AlRe₂Ta (#225) by DFT (r2SCAN) => formation enthalpy -0.29 eV/atom
scandium nitride (100) (Fm3̄m)/SrMg₂N₂ (0001) (P3̄m1) by r2SCAN+rVV10 with HSE06 band edges => VBO (ScN relative to SrMg₂N₂) 0.593 eV, CBO (ScN relative to SrMg₂N₂) -1.43 eV
HoTl (100) (Pm3̄m) on nickel monosilicide (001) (Pnma) by r2SCAN+rVV10 => work of separation (WoS) 3.72 J/m², shortest interfacial contact distance 2.67 angstrom, work function difference (HoTl minus NiSi) -1.29 eV
zirconium diselenide/hafnium disulfide vdW heterojunction by HSE06 with r2SCAN's spin-orbit shift => calculated energy gap of HfS₂ 2.01 eV, calculated energy gap of ZrSe₂ 1.08 eV
Be₄Pt₅Ca₂ (#69) by DFT (r2SCAN) => ρ 10.53 g cm⁻³, decomposition energy (negative if stable) 17 meV per atom, cohesive energy of the solid 5.21 eV/atom, density of states at the Fermi energy 0.24 per eV per atom
Ti4Mn3Fe5 (P-6m2) by DFT (r2SCAN) => bulk elastic modulus 115 GPa
ThIr₅ (0001) (P6/mmm) on aluminum antimonide (111)A (F4̄3m), lattice match 2 by r2SCAN+rVV10 => shortest interfacial contact distance 2.42 angstrom, dipole potential step across the interface 1.32 eV
rhodium germanide/Ga₂AsSb (110) by DFT (r2SCAN) => interface energy E_int 0.606 J/m²
antimony telluride (0001) (R3̄m) on Ge₂As₂Te₅ (0001) (P3̄m1) by r2SCAN+rVV10 => work of separation (WoS) 0.351 J/m², shortest interfacial contact distance 3.88 angstrom, dipole potential step across the interface -0.0898 eV
platinum (001)/Sr-terminated strontium zirconate (010) stack by r2SCAN+rVV10 with HSE06 band edges => Schottky barrier height for electrons 2.40 eV
tantalum(V) nitride (110) (Cmcm) on AlGa₃N₄ (010) (Cm) [wurtzite (11-20)] by r2SCAN+rVV10 => work of separation (WoS) 1.78 J/m², shortest interfacial contact distance 1.93 angstrom, dipole potential step across the interface -0.429 eV
In₂Ca (#194) by DFT (r2SCAN) => formation enthalpy -0.59 eV/atom
titanium (0001) (P6₃/mmc) on beryllium sulfide (110) (F4̄3m) by r2SCAN+rVV10 => shortest interfacial contact distance 2.38 angstrom, dipole potential step across the interface 0.593 eV
Cd3GeO5 (P4/nmm), (101) surface by DFT (r2SCAN) (remark: may be polar) => specific surface energy 1.42 J/m²
magnesium fluoride (110) (P4₂/mnm)/aluminum nitride (101̄0) (P6₃mc) by r2SCAN+rVV10 with HSE06 band edges => VBO (MgF₂ relative to AlN) -4.07 eV, CBO (MgF₂ relative to AlN) -0.0801 eV
molybdenum disilicide (001) (I4/mmm) on strontium stannate (001) (Pnma) by r2SCAN+rVV10 => shortest interfacial contact distance 1.61 angstrom, dipole potential step across the interface 0.554 eV
Pm-3m BaMoO3(100) on Fm-3m MgO(100) by r2SCAN+rVV10 with HSE06 band edges (remark: this method failed a lab check: a barrier's change between two metals on one substrate) => Schottky barrier height for electrons 3.33 eV, Schottky barrier height for holes 3.37 eV
a-HfSiO₄ with a CrHf metal gate by DFT (r2SCAN) (remark: a learned potential made the glass; this method failed a lab check: effective work function on HfO₂) => metal gate effective work function 3.93 eV
magnesium iodide (0001) (P3̄m1)/copper(I) iodide (110) (F4̄3m) by r2SCAN+rVV10 with HSE06 band edges => VBO (MgI₂ relative to CuI) -1.25 eV, CBO (MgI₂ relative to CuI) 0.328 eV
P-6m2 GaSe(0001) on Pnma MoO3(100) by r2SCAN+rVV10 => work of separation (WoS) 0.179 J/m², shortest interfacial contact distance 3.17 angstrom, dipole potential step across the interface -1.25 eV
zinc fluoride (100) (P4₂/mnm)/copper niobium selenide (110) (P4̄3m) by r2SCAN+rVV10 with HSE06 band edges => VBO (ZnF₂ relative to Cu₃NbSe₄) -4.34 eV, CBO (ZnF₂ relative to Cu₃NbSe₄) -0.336 eV
β-Al₀.₇₅In₀.₂₅GaO₃/β-Al₀.₇₅Ga₁.₂₅O₃ heterojunction, strained to β-Ga₂O₃ (2̄01) by a dielectric-dependent hybrid + SOC => CBO (β-Al₀.₇₅Ga₁.₂₅O₃ relative to β-Al₀.₇₅In₀.₂₅GaO₃) 0.0446 eV, calculated energy gap of β-Al₀.₇₅In₀.₂₅GaO₃ 5.53 eV, calculated energy gap of β-Al₀.₇₅Ga₁.₂₅O₃ 5.73 eV
cobalt (0001)/potassium magnesium fluoride (110) stack by r2SCAN+rVV10 => interfacial distance 2.11 angstrom
bilayer of Mg₃Si₂O₅(OH)₄ by r2SCAN+rVV10 => interlayer gap between outermost atomic planes 2.11 angstrom